## FeCo6Ga3 [P21/m]
DFT (PBEsol) results
heat of formation: -0.17 eV/atom

## YCu3B2 [No. 191]
r2SCAN meta-GGA results
heat of formation: 0.02 eV/atom

## Cu2MgCl4 [No. 121]
DFT-LDA results
remark: doubtful: it includes the strain energy of another functional's geometry
heat of formation: -1.12 eV/atom

## La6Co2Pd [No. 162], P-31m ordering, 33% unlike pairs
BEEF-vdW results
heat of formation: -0.19 eV/atom

## wurtz-stannite Ag2CdSiS4
LAK results
remark: doubtful: it includes the strain energy of another functional's geometry
heat of formation: -0.67 eV/atom

## LaAg5Te4 [No. 12]
DFT (PBEsol) results
heat of formation: -0.36 eV/atom

## Sn7Si2C3 [No. 156]
r2SCAN meta-GGA results
heat of formation: 0.57 eV/atom

## ScNb4Fe5 [No. 123]
MACE-MPA-0 (machine-learned potential) results
heat of formation: -0.09 eV/atom

## Ni3PdSn3 [No. 8]
r2SCAN meta-GGA results
heat of formation: -0.15 eV/atom

## PbSn2ZnTe4 [No. 99]
SOGGA results
heat of formation: -0.21 eV/atom

## Hf3SSe5 [No. 157]
vdW-DF2 results
heat of formation: -1.42 eV/atom

## MnNi3S4 [No. 215]
DFT (PBEsol) results
heat of formation: -0.58 eV/atom